Computed values

Compound; Space group; System; Method; Remark; Result
Ti2PbBaO6; P4mm, #99; superlattice, 1/1 stacking; HSE06; -; atomic volume 12.7 A^3/atom
Pt6PdCoSi2Ge2; P1, #1; superlattice, 2/2 stacking; HSE06; -; density of states N(E) averaged over approximately EF ± 0.4 eV 0.216 states/eV per atom
TiZrCo4Si4; P4/mmm, #123; superlattice, 1/1 stacking; PET-OMat-S (machine-learned potential); -; K0 174 GPa
Al2YLaO6; P4/mmm, #123; superlattice, 1/1 stacking; DSH; -; calculated E_gap 5.52 eV
ordered GaTe0.5Se0.5; -; sheet, two monolayers stacked with a 180° twist, selenium above tellurium; HSEsol; -; calculated min. direct gap 1.671 eV
BaGa3Si; I4mm; -; PBEsol; -; formation energy -0.40 eV per atom
RhRuHf2; P4/mmm, #123; superlattice, 1/1 stacking; MS-PBEl; doubtful: it includes the strain energy of another functional's geometry; formation energy -0.87 eV per atom
Ni8WV; Pmmm, #47; superlattice, 1/1 stacking; r2SCAN+rVV10; doubtful: it includes the strain energy of another functional's geometry; formation energy -0.01 eV per atom
NiTlCsSe2; Imm2, #44; -; HSE06; -; atomic volume 29.8 A^3/atom
VWB4; Pmmm; 1 + 1 superlattice; HSE06; -; density of states N(E) averaged over approximately EF ± 0.4 eV 0.331 states/eV per atom
Zr2InAl; Cmmm; -; PBEsol; -; formation energy -0.40 eV per atom
PtRuFe; I4mm, #107; -; r2SCAN; "not the ground state; doubtful"; atomic volume 13.7 A^3/atom